| formula | symmetry | system | functional | remark | result |
|---|---|---|---|---|---|
| α-AgO4S | No. 15 | - | hybrid DFT (HSE06) | - | computed lowest direct bandgap 1.95 eV |
| tetragonal SeTaTi | No. 129 | - | r²SCAN+D4 | - | barrier height for layer gliding 5.95 meV/Å²; interlayer sliding barrier (at the harder gap if there are two) 5.95 meV/Å² |
| tetragonal Au5GaMg(112) surface | No. 123 | - | DFT (r2SCAN) | - | surface energy σ 0.80 J/m² |
| hexagonal AgLa3Se7Si | No. 173 | - | hybrid DFT (HSE06) | - | computed lowest direct bandgap 2.51 eV |
| rhombohedral Al3Sc2V | No. 166 | - | DFT (PBEsol) | - | volume per atom 17.6 A^3/atom |
| tetragonal Nb3S2(001) surface | No. 139 | - | RPBE | - | RPBE ΔE_ads(*H) 0.58 eV |
| monoclinic Cu2GeHgSSe3 | No. 8 | - | DFT (r2SCAN) | - | shear modulus 25 GPa; E 68 GPa |
| Y4Cu2AuSb8 | I-42m | (101) surface | DFT (r2SCAN) | on (101), O next to Y, H to Sb and Y | dissociation barrier of adsorbed H2O (r2SCAN) 0.78 eV; r2SCAN saddle-point energy for H2O dissociation -0.227 eV |
| orthorhombic P4Sr3(010) surface | No. 43 | - | DFT (r2SCAN) | - | surface energy σ 0.60 J/m² |
| orthorhombic Ag2GeK2Se4 | No. 70 | neutral V_{Ag} center | DFT (r2SCAN) | - | M_tot(with vacancy) − M_tot(pristine) 0.86 μ_B |
| monoclinic Al14Ca11O32 | No. 5 | Ni_{Al} center | r²SCAN, against HSE06's band edges | - | donor ionisation energy (E_C − E_D) 4.03 eV; depth of the deepest energy level introduced by nickel 1.52 eV; energy of the defect's acceptor level (E_VBM = 0) 3.38 eV |
| Sc8ZrN6 | R-3 | - | r²SCAN+rVV10 | - | volume per atom 14.1 A^3/atom |